Simulation summary

Within ωB97X-D3(BJ), the gas-phase ligand exchange Ni(tmeda)Cl2 + SiH2I2 → Ni(tmeda)ClI + SiH2ClI (tmeda: tetramethylethylenediamine) is found to have an entropy change from separated reactants to the triplet-path TS at 298 K and 1 bar of -203.6 J/(mol K) and a ZPE(TS) − ZPE(separated reactants) for the triplet channel of 4.6 kJ mol⁻¹.

the reaction Hf(N(CH3)2)2(Cp)* → Hf(N(CH3)2)2* + (Cp)* on Si-terminated HfSi(210) (axes b < c < a) was studied in optB88-vdW//rev-vdW-DF2 (remark: the same calculation in rev-vdW-DF2 missed its lab check; DFT didn't follow the whole path), where its activation energy (E_a) relative to the adsorbed reactant state equals 1.40 eV.

A C atom (in CH3AlCl; bonded to 3 H and Al) of reacted AlMe2Cl (split into CH3AlCl2 (with Cl from the slab, on Cl) and CH3 (on Si)) on α-cristobalite SiO2(101) at a surface chlorine coverage of 4.9 nm⁻² (adsorbate coverage of 0.61 per nm²) was studied in r²SCAN ΔSCF on r²SCAN+rVV10 geometries (remark: its lab check passed, but had no case like this; other products may be lower), where its C 1s core-level binding energy (CLBE, from the surface's pre-adsorption vacuum level, aligned to one measured peak) equals 289.11 eV.

Within r²SCAN+rVV10, InMe3 adsorbed on GaAs(100)-(2×2), ending in As-S pairs (intact molecule, surface coverage 0.78 nm^-2) (remark: at best metastable, as a reacted form is lower in r2SCAN+rVV10) is found to have a surface distortion energy of 0.02 eV, a molecular deformation energy on adsorption of 0.06 eV, an interaction term of the adsorption energy, with adsorbate and surface in their deformed geometries of -0.98 eV and a nonlocal dispersion contribution to the adsorption energy of -0.40 eV.

Within HSE, vanadium at a substitutional site in cubic diamond (C) (charge -1, spin 1, about Td symmetry, nucleus: V with 12 C at 1.82 to 2.57 Å, part of the defect and with the most spin) (remark: transition-metal guests' couplings missed their lab check; the orbital term is left out, and may be large) is found to have a dipolar ⁵¹V hyperfine coupling T (A∥ = a_iso + 2T) of 0.00 MHz.

the dissociation of Ta(CH3)2(NH)Cl2* into Ta(CH3)2NCl2* and H* on N-terminated ε-TaN(10-11) was studied in harmonic transition-state theory on rev-vdW-DF2 (remark: this method missed its lab check on barriers; the barrier may be far too high, as the path may not begin at the reactant's lowest pose), where its log10 of the forward rate coefficient in s⁻¹ at 200 °C equals 6.1, its log10 of the forward rate coefficient in s⁻¹ at 300 °C equals 7.5 and its log10 of the forward rate coefficient in s⁻¹ at 400 °C equals 8.6.

Ga on Hf's site next to W on Hf's site in HfZrO4 in Pc (polar orthorhombic phase, Hf and Zr in alternate (001) planes, charge +1, atom: W with 7 O at 1.84 to 2.23 Å, part of the defect) was studied in r²SCAN ΔSCF (remark: such values missed their lab check, which had only other elements), where its W 4f core-level binding energy shift relative to substitutional W on the Hf site in charge state +2 equals -0.29 eV, its initial-state contribution to the W 4f core-level shift relative to substitutional W on the Hf site in charge state +2 equals -0.32 eV and its final-state component of the W 4f CLS (vs. W_Hf with q = +2) equals 0.03 eV.

A surface Ti atom (bonded to F and 4 O, and to O of the adsorbate; 1.8 Å below the adsorbate-free surface's top heavy atom) beside reacted MoO2Cl2 (turned into Cl2FMoO2 (with F from the slab, on F and Ti)) on fluorinated anatase TiO2(101) slab with F densities of 5.2 nm⁻² (terminal) and 5.2 nm⁻² (bridging) (adsorbate coverage of 0.86 per nm²) was studied in r²SCAN on r²SCAN+rVV10 geometries (remark: other products may be lower; less sure, as electrons probably drifted into a level that the hole pulls down), where its net Bader charge of the core-ionized titanium atom, core-hole charge included equals 2.15 e.

CO adsorption on GaN(10-10) bearing Ga–NH2 and N–H terminations, one per top atom (intact molecule, surface coverage 1.01 nm^-2) was studied in RPBE-D3//r²SCAN+rVV10 (remark: not checked against measurements; at best metastable, as a reacted form is lower in r2SCAN+rVV10), where its adsorption energy (negative if bound) equals -0.20 eV.

Within PBEsol on rescaled r²SCAN geometries, the F-O pair (F off-centre on a vacant Ru site and interstitial O) in RuAl in Pm-3m (CsCl type structure, 108-site supercell, 2.50 Å apart, sharing no host neighbours, F beside 2 Al and 1 Ru, O beside 2 Al and 1 Ru) (remark: not checked against measurements; may include binding to the vacancy beside F) is found to have a binding energy E_b (positive values indicate an attractive interaction) of 1.178 eV.

Na migration by the vacancy mechanism in Ni2Al3 in P-3m1 (on Ni's site, paired with a vacancy of Ni, rich limits set by the pure elements or spontaneous vacancies, ignoring other compounds) was studied in PBEsol on r²SCAN geometries (remark: the same calculation in r2SCAN missed its lab check; an upper bound; diffusion in real samples may be far faster), where its Ni-rich activation energy for diffusion via equilibrium vacancies equals 3.41 eV and its Al-rich activation energy for diffusion via equilibrium vacancies equals 1.86 eV.

An H on metal at interstitial H (charge -1) in amorphous multicomponent oxide with In, Ga and Zn cations in a mole ratio of 4:1:1 was studied in LAK on r²SCAN geometries (remark: such values missed their lab check, which had only other elements; a learned potential made the glass; some sites aren't minima in HSE06; some sites include a lasting rearrangement of the glass; most sites probably have a lower form), where its magnitude of the ²H quadrupole coupling constant C_Q (e²qQ/h), mean of 10 sites bonded to 1 In and 1 Zn equals 0.061 MHz.